[r²SCAN] cubic TiVWMo [F-43m, No. 216]: net magnetization = 0.0 Bohr magnetons per atom
[r²SCAN] hexagonal La10In3Sb3 [P-62m, No. 189]: net magnetization = 0.0 Bohr magnetons per atom
[r2SCAN+U] monoclinic CaFeF5 [C2/c, No. 15]: net magnetization = 0.0 Bohr magnetons per atom
[r²SCAN] cubic ScCoCuAl [F-43m, No. 216]: net magnetization = 0.0 Bohr magnetons per atom
[r2SCAN+rVV10] KLiCe2Se4 [Cmcm]: net magnetization = 0.0 Bohr magnetons per atom
[r2SCAN+U] Fr3Ni2O4 [P21/m]: net magnetization = 0.1 Bohr magnetons per atom
[r²SCAN] orthorhombic MnGeOS [Pbca, No. 61]: net magnetization = 0.0 Bohr magnetons per atom
[r2SCAN+U] GaCrF5 [Immm]: net magnetization = 0.0 Bohr magnetons per atom
[r2SCAN+U] monoclinic In2CrF8 [C2/m, No. 12]: net magnetization = 0.4 Bohr magnetons per atom
[r²SCAN] tetragonal LiCuPu2O2Se2 [P-4m2, No. 115]: net magnetization = 1.2 Bohr magnetons per atom
[r²SCAN] hexagonal Zr3Co2RhGa3 [P-62m, No. 189]: net magnetization = 0.0 Bohr magnetons per atom
[r2SCAN+U+rVV10] WOCl3 [P42/mnm]: net magnetization = 0.0 Bohr magnetons per atom
[r²SCAN] monoclinic Ba8PtAs2 [C2/m, No. 12]: net magnetization = 0.1 Bohr magnetons per atom
[r2SCAN+rVV10] monoclinic K3Np2HfS6 [C2/m, No. 12]: net magnetization = 0.0 Bohr magnetons per atom
[r²SCAN] Fe2Sb [P4/nmm]: net magnetization = 0.0 Bohr magnetons per atom
[r²SCAN] Rb4NpO5 [I4]: net magnetization = 0.0 Bohr magnetons per atom